{"compound": "lead selenide", "space_group": "P63/mmc, No. 194", "experiment": "PbSe (Fm-3m): electron mass 0.07 m_e (300 K)", "method": "r2SCAN", "electron band mass [m0]": 0.24}
{"compound": "technetium mononitride", "space_group": "P63/mmc, No. 194", "system": "ε_biax = +2.4% in the (0001) plane", "method": "SCAN", "electronic density of states near the Fermi level (within about 0.2 eV) [states/eV per atom]": 0.669, "average Fermi velocity [10⁵ m/s]": 5.330}
{"compound": "ordered BeSe0.75S0.25", "space_group": "P-43m, No. 215", "system": "ε_biax = -1% in the (111) plane", "method": "PET-OMat-S (machine-learned potential)", "E_strained − E_unstrained [meV atom⁻¹]": 2.015, "avg. in-plane stress (+ = tension) [GPa]": -1.986}
{"compound": "LaSbAl2O6", "space_group": "R3, No. 146", "method": "PBE", "calculated density [g/cm³]": 6.065, "average nearest-neighbor distance [Å]": 1.986, "a [Å]": 5.409, "cell parameter along the c axis [Å]": 13.31, "avg. NN distance at the Al site (6 neighbors) [Å]": 1.934}